First-principles data

HSE06 on r2SCAN geometries run on a-InGaZnO4 model prepared by cooling at 270 K/ps, O atom (bonded to 4 In; 3.70 Å from the defect) at an O vacancy (charge +2; the missing O was bonded to 3 In and 1 Ga; nearest metals In at 2.0 Å, In at 2.2 Å, Ga at 2.8 Å, In at 2.8 Å and In at 3.5 Å) (remark: such values missed their lab check; a learned potential made the glass; the structure isn't a minimum in HSE06; includes a lasting rearrangement of the glass) finished: ¹⁷O NMR quadrupolar coupling parameter C_Q = -2.57 MHz